Calculated properties

At the MACE-MPA-0 (machine-learned potential) level, a (1 0 0)-oriented surface of MoP$_{2}$ (space group C2/m, no. 12) (3.7-Å-thick slab) shows a surface energy γ of 1.41 J m⁻².
At the PBEsol level, a (0 1 0)-oriented surface of ZrO$_{2}$ (space group Pnma, no. 62) (4.0-Å-thick slab) shows an average nearest-neighbor distance of 1.948 Å, a distance between the top and bottom atomic planes of the slab of 2.401 Å and a shortest nearest-neighbor distance of 1.944 Å.
According to rev-vdW-DF2, an isolated sheet of SnBiSbTe$_{4}$ (space group R3m, no. 160) (1L) (remark: doubtful) has an electron affinity of 4.45 eV.
At the revPBE level, a (10-10)-oriented surface of PdAu (space group R-3m, no. 166) (5.7-Å-thick slab) shows a calculated VBM–CBM gap of 0.00 eV.
According to PBE, a neutral vacancy on the O sublattice (next to 2 Mg and 4 Zn) in Mg$_{3}$Zn$_{2}$O$_{5}$ (space group C2/m, no. 12) (30-atom host supercell, chemical potentials taken from the elemental phases) has an E$_{f}$ of 4.69 eV.
At the LDA level, a (0 1 0)-oriented surface of In$_{4}$AlP$_{3}$As$_{2}$ (space group Cm, no. 8) (6.2-Å-thick slab) (remark: doubtful: it includes the strain energy of another functional's geometry) shows a surface energy γ of 0.85 J m⁻².
According to PBE, a neutral vacancy on the B sublattice in KBBF (KBe$_{2}$BO$_{3}$F$_{2}$) (36-site supercell) has a total magnetic moment per cell of 2.999 μB and a highest spin moment of any atom of 0.708 μB.
According to r2SCAN+D3(BJ), a neutral Se-on-Mo antisite in WMoSe4 (space group P-3m1) (36-atom cell) has an average outward displacement of the defect's nearest neighbors of 0.158 Å and a maximum host-atom displacement of 0.202 Å.